{"formula": "Ti₂GaC MAX phase", "sg": "#194", "case": "substitutional Ru impurity at the Ti site (Ru_Ti), 1/16 substitution", "xc": "HSE06", "substitution energy E_sub [eV]": 1.67}
{"formula": "Mo₃S₅Se", "sg": "#156", "case": "substitutional Ta impurity at the Mo site (Ta_Mo) (site 2 of 3), 1/12 substitution", "xc": "rVV10", "substitution energy E_sub [eV]": -0.67}
{"formula": "CsLi₂BiBr₆", "sg": "#148", "case": "substitutional Ti impurity at the Bi site (Ti_Bi), 1/4 substitution", "xc": "BEEF-vdW", "remark": "doubtful: it includes the strain energy of another functional's geometry", "substitution energy E_sub [eV]": -1.53}
{"formula": "Mg2GeO4", "sg": "Fd-3m", "case": "Sn substituting for Ge, 1 in 8", "xc": "r2SCAN", "substitution energy E_sub [eV]": 0.69}
{"formula": "ScCu9Ga2", "sg": "R-3m", "case": "Al substituting for Ga, 1 in 8", "xc": "r2SCAN", "substitution energy E_sub [eV]": -0.40}
{"formula": "α-Al2O3", "sg": "R-3c", "case": "Mn substituting for Al, 1 in 16", "xc": "PBEsol", "substitution energy E_sub [eV]": 4.33}
{"formula": "NbPd₃Zn₂", "sg": "#123", "case": "substitutional Ta impurity at the Nb site (Ta_Nb), 1/4 substitution", "xc": "r2SCAN", "substitution energy E_sub [eV]": 0.05}
{"formula": "minium (red lead)", "case": "substitutional Lu impurity at the Pb site (Lu_Pb) (3-fold site), 1/12 substitution", "xc": "LDA", "remark": "doubtful: it includes the strain energy of another functional's geometry", "substitution energy E_sub [eV]": -3.82}
{"formula": "SiGe", "sg": "P-6m2", "case": "Sn substituting for Ge (site 1 of 3), 1 in 24", "xc": "HSE06", "remark": "doubtful: it includes the strain energy of another functional's geometry", "substitution energy E_sub [eV]": 0.51}
{"formula": "AuCu6Sn5", "sg": "Pm", "case": "Ge substituting for Sn (site 4 of 5), 1 in 10", "xc": "PBEsol", "substitution energy E_sub [eV]": 0.05}
{"formula": "Y2Pd4GaSn3", "sg": "C222", "case": "Pt substituting for Pd (site 2 of 3), 1 in 12", "xc": "PBEsol", "substitution energy E_sub [eV]": -0.04}
{"formula": "Al₃B₃P₄As₂", "sg": "#8", "case": "substitutional Ni impurity at the Al site (Ni_Al) (site 1 of 3), 1/6 substitution", "xc": "HSE06", "substitution energy E_sub [eV]": 0.71}